At the r2SCAN+rVV10 level, Sr-doped polar orthorhombic Hf0.5Zr0.5O2 (Pca2₁) with Sr on 6.25% of cation sites and charge-compensating vacancies on 3.12% of O sites (in-plane lattice fixed to the polar phase's (001) plane at +2% biaxial strain, most stable orientation of this phase, one Hf15Zr15Sr2O62 special quasirandom structure) shows an effective coordination number of O of 3.2 and a mean bond length of O of 2.140 Å.